Simulation summary

| crystal | case | method | remark | result |
|---|---|---|---|---|
| CoSi2(111) (bare, Si-Co-Si termination) | O atom (bonded to C and Si) of intact adsorbed Si(OEt)4, adsorbate coverage of 0.91 per nm² | r2SCAN on r2SCAN+rVV10 geometries | the hole is probably overscreened in this small cell | Q_Bader of O (final state, incl. core-hole charge) -0.79 e; Bader electron gain ΔN of the adsorbate in response to core ionization (overestimates the transferred charge) 0.49 |
| am-SiO2 with a surface OH concentration of 4.1 per nm² | N atom (in a molecule with no bond to the surface; bonded to N and C; accepting an H bond from O) of intact adsorbed benzotriazole, adsorbate coverage of 0.69 per nm² | PBEsol ΔSCF on r2SCAN+rVV10 geometries | not checked against measurements; one small patch, and a learned potential made the glass; the surface is metastable, as it has a lower form | core-level N 1s binding-energy shift (relative to N bonded to N and C in gaseous benzotriazole) 0.27 eV |
| polar orthorhombic (Pca21) Hf0.5Zr0.5O2 with Al on 6.25% of the cation sites and compensating vacancies on 1.56% of the O sites | (001) film at -1% biaxial strain, one quasi-random Hf15Zr15Al2O63 cell | r2SCAN | not checked against measurements | a-axis length 5.208 Å; b-axis length 4.980 Å; unit-cell parameter c 5.094 Å |
| amorphous 1:1:2 indium-gallium-zinc oxide | Ga atom (bonded to 5 O; to 4 O without the defect; 3.14 Å from the defect) at an O vacancy holding one H (charge -1; as H on metal; the missing O was bonded to 2 Ga and 1 Zn; nearest metals In at 1.8 Å, Zn at 2.1 Å, Ga at 2.7 Å, In at 3.0 Å and Ga at 3.1 Å) | r2SCAN | such values missed their lab check; a learned potential made the glass; it may ionize in a larger cell; metals trap two of the electrons, and in HSE06 such forms are almost never as stable as charge +1 | ⁷¹Ga quadrupole coupling C_Q (eQV_zz/h) 17.1 MHz; ηQ 0.20 |
| F-43m 3C-SiC with P impurities filling 3.7% of the C sites (N_P = 1.8×10²¹ cm⁻³) | periodically repeated neutral dopants, lattice constants fixed at the undoped r2SCAN values, no SOC | LAK on r2SCAN geometries | not checked against measurements | Fermi level relative to the conduction band minimum of the undoped host at the same electron concentration with a jellium background 0.699 eV |
| GaN | Mn incorporated on the Ga sublattice (Mn_Ga), net charge: -1, number of unpaired electrons: 5 | HSE06 | - | smallest eigenvalue of the on-site force-constant matrix of Mn 12.2 eV/Å²; middle eigenvalue of the on-site force-constant matrix of Mn 12.6 eV/Å²; on-site spring constant k_max of manganese in the direction of greatest stiffness 12.6 eV/Å² |
| amorphous In-Ga-Zn oxide (In:Ga:Zn = 4:2:3) | O atom (bonded to 2 In and 2 Zn; 3.01 Å from the defect) at interstitial H (charge -1; as H on metal; nearest metals Zn at 1.7 Å, In at 2.0 Å, Zn at 2.4 Å, Ga at 3.2 Å and In at 3.2 Å) | r2SCAN | not checked against measurements; a learned potential made the glass; usually not the lowest form at this charge; without the cell's charged background, about 0.2 eV higher per unit of positive charge; with the core hole its sign may differ | O 1s binding energy shift in the initial-state approximation, relative to the O mean in the pristine film -0.17 eV; ΔEB(O 1s, initial state) with respect to the same site in the defect-free cell -0.11 eV |
| amorphous SiOCN with 11% H (modelled as Si40O40N18C10H14) | reaction Si-O + HF → Si-F + H-O of one molecule with one Si-O bond, at one 1.62 Å bond picked as typical, with the attacked Si bonded to 3 O and 1 N, and the leaving O to 2 Si at an angle of 120° to the bond | transition-state theory on r2SCAN+rVV10 | not checked against measurements; the glass is a bond-switching model; may be several orders of magnitude too high; the attacked bond doesn't fully break; a higher saddle may lie on the way; no tunnelling or back reaction | log₁₀ k (k in s⁻¹, from the reactant complex, 25 °C) -13.9; log₁₀ k_eff (effective rate per bond in s⁻¹, equilibrium with 1 bar gas, 25 °C) -14.0 |
| wurtzite GaN with Sc on 58.3% of the cation sites | stress-free, one quasi-random Sc28Ga20N48 cell, uniform polarization reversal through the layered hexagonal structure | HSE06 on r2SCAN+rVV10 geometries | not checked against measurements | activation barrier for ferroelectric switching 36.1 meV per formula unit |
| amorphous form of Ga2O3 | O atom (bonded to 3 Ga; 2.67 Å from the defect) at an O vacancy holding two H (charge +2; as one H on metal and a hydroxyl; the missing O was bonded to 3 Ga; nearest metals Ga at 1.8 Å, Ga at 1.8 Å, Ga at 2.6 Å, Ga at 3.1 Å and Ga at 3.5 Å) | HSE06 on r2SCAN geometries | such values missed their lab check; a learned potential made the glass | ¹⁷O NMR quadrupolar coupling parameter C_Q 6.42 MHz |
| amorphous TiN with one added Zr atom | inserted into the largest voids, then relaxed, average over sites | RPBE on r2SCAN geometries | not checked against measurements; a learned potential made the glass; the glass settled further at some sites | solution energy relative to bulk Zr -1.04 eV |
| amorphous InGaZnO4 (cooled at 3 K/ps) | Ga atom (bonded to 4 O at 1.83 to 1.88 Å) (the higher in coupling of 2 such), defect-free, quenched sample 7 | r2SCAN with semicore states | such values missed their lab check; a learned potential made the glass | ⁷¹Ga quadrupole coupling C_Q (eQV_zz/h) 20.0 MHz |
| W(110) with a terrace Cl density of 3.5 per nm² | etch step *WCl + *Cl → WCl2(g) (the W is an adatom, and takes Cl from the terrace), 1.13 nm² supercell | rev-vdW-DF2//r2SCAN+rVV10 | not checked against measurements; the open-shell product is less sure | energy of reaction with the products at infinite separation 6.99 eV; product desorption energy 7.07 eV |
| Ge | C–N complex (C_Ge–N_Ge), at the measured lattice, charge -1, atom: C with 3 Ge at 1.94 Å, part of the defect | HSE06 ΔSCF on r2SCAN geometries | such values missed their lab check; one k-point can split like atoms by about 0.3 eV | C 1s core-level shift with respect to C_Ge in the 0 charge state -1.93 eV |
| pristine NiAl(110) | Mo atom (bonded to 2 O and 2 Cl, and to Ni of the surface) of intact adsorbed MoO2Cl2, adsorbate coverage of 1.08 per nm² | r2SCAN ΔSCF on r2SCAN+rVV10 geometries | its lab check passed, but had no case like this; its calibration, in a metal, may not carry over; less sure for a transition metal in a compound | binding energy Eb of the molybdenum 3d5/2 level with respect to the Fermi energy after calibration to one experimental line 229.26 eV |
| zincblende Si0.5Ge0.5 | H–O complex (H_i–O_i), an ordered alloy, charge -1, Cs symmetry, local vibrational mode: the 7th highest of 8, in a phonon gap | r2SCAN | its lab check passed, but had no case like this | vibrational frequency in the harmonic approximation 313 cm⁻¹; harmonic LVM frequency with the defect's ¹⁶O replaced by ¹⁸O 308 cm⁻¹; wavenumber ν̃ in the harmonic approximation (Si-30 replacing one Si-28 atom 1.60 Å away from the defect's H) 309 cm⁻¹ |